First-principles data

When As substituting for Si (site 2 of 5) in Si4C in Imm2 (1 in 40) is calculated with DFT-r2SCAN, the ΔE_sub is 1.4 eV.

We ran DFT-HSE06 on SrHfSb2 in R-3m and found that its mean density of states in a window of roughly ±0.4 eV centred on E_F is 0.154 states/eV per atom.

When the (110) surface plane of cubic AlFeHfPt in F-43m, no. 216 (d_slab = 10.9 Å) is calculated with DFT-HSE06 (remark: doubtful), the work function is 4.6 eV.

When trigonal AlHf2Ni4Zn in P-3m1, no. 164 is calculated with r²SCAN+rVV10, the ΔH_f is -0.5 eV/atom.

We ran MS-PBEl on PtPdV6Si2Ge2 in Pm (remark: doubtful: it includes the strain energy of another functional's geometry) and found that its ΔE_mix vs. Pm PtPdV6Si4 and Pm PtPdV6Ge4 is 1.239 meV atom⁻¹.

We ran PET-OMAD-S (machine-learned potential) on triclinic As5LaSbY5 in P1, no. 1 and found that its ΔH_f is -1.5 eV/atom.

When triclinic Ag2Ga2IMg2Se5 in P1, no. 1 (near pair) is calculated with DFT-HSE06 (remark: doubtful: it includes the strain energy of another functional's geometry), the pair interaction energy (negative = attractive) is -1.097 eV.

We ran r²SCAN+rVV10 on a neutral tin vacancy defect (next to 4 Ge) in monoclinic ordered Sn0.25Ge0.75 in C2/m, no. 12 (32-site supercell) and found that its theoretical electronic gap between occupied and empty levels is 0.000 eV.

When monoclinic ordered Sb2S0.5Te2.5 in C2/m, no. 12 is calculated with HLE16, the hole effective mass (harmonic mean over directions) is 0.148 m0.

We ran PET-OMat-S (machine-learned potential) on MgPtSn in P-62m and found that its C44 is 39.68 GPa, its Poisson's ratio (Voigt–Reuss–Hill average) is 0.358, its v_L (polycrystal) is 3.627 km/s, its transverse elastic wave velocity in the polycrystal is 1.706 km/s and its elastic-constant Debye temperature T_D is 212.2 K.

We ran PBEsol+SOC on the (111) surface of UAl3 in Pm-3m (12.2 Å film) (remark: not the ground state; doubtful) and found that its work function is 3.7 eV.

We ran GAM on monoclinic RbSe2Ti in C2/c, no. 15 (remark: doubtful: it includes the strain energy of another functional's geometry) and found that its ΔH_f is -0.9 eV/atom.

We ran DFT-r2SCAN on HfFeGe in I4/mmm and found that its mean density of states in a window of roughly ±0.2 eV centred on E_F is 0.450 states/eV per atom, its spin polarisation in the vicinity of the Fermi level is -4.34 % and its highest spin moment of any atom is 2.746 μB.

We ran SCAN on orthorhombic Cd2Mg5Te8Zn in Amm2, no. 38 (remark: doubtful: it includes the strain energy of another functional's geometry) and found that its ΔH_f is -0.8 eV/atom.

We ran DFT-HSE06 on a neutral silicon vacancy defect in trigonal Al3FeSi2Zr3 in P31m, no. 157 (relative to the pure elements, supercell of 27 atoms) (remark: doubtful: it includes the strain energy of another functional's geometry) and found that its formation energy E_f is 2.5 eV.

We ran DFT-r2SCAN on an indium atom occupying a cadmium lattice site (site 1 of 6) in rhombohedral Cd6S2Se5Zn in R3m, no. 160 (1 out of 24) and found that its theoretical widest band gap in the vicinity of the Fermi level is 0.897 eV and its theoretical electronic gap between occupied and empty levels is 0.000 eV.